First-principles data

- vanadium-for-zirconium substitution in an isolated 1T-phase ZrS$_{2}$ monolayer: dielectric-dependent range-separated hybrid r2SCAN (remark: the defect holds the carrier little better than the perfect sheet does; one charge is never the lowest in HSE06 (negative U); such values missed their lab check) transition level above valence band (+1/0) 0.35 eV, transition level below conduction band (+1/0) 2.51 eV, transition level relative to the vacuum level (+1/0) -7.16 eV
- the reaction WOF4* + AlH2* → WOF3* + AlH2F* on W(110): RPBE//rev-vdW-DF2 (remark: this method puts whole depositions too far uphill) reaction energy (each species adsorbed separately) -1.93 eV
- the reaction Ta(N(CH3)2)N* + H* → TaN* + HN(CH3)2* on N-terminated ε-TaN(10-11): RPBE//rev-vdW-DF2 (remark: the saddle is only one stage's, and another may be higher; a lower path, on which other bonds change too, may exist; DFT didn't follow the whole path) activation barrier from the separately adsorbed reactants 2.76 eV
- alpha-quartz SiO2 [P3221], C on O's site next to P on Si's site, charge +1, spin 1, about C1 symmetry, nucleus: Si with 3 O at 1.60 to 1.61 Å and 1 C at 1.82 Å, 1.82 Å from the atom with the most spin: DD-PBE0 on HSE06 geometries net spin on the atom (in its Voronoi cell) 0.016 electrons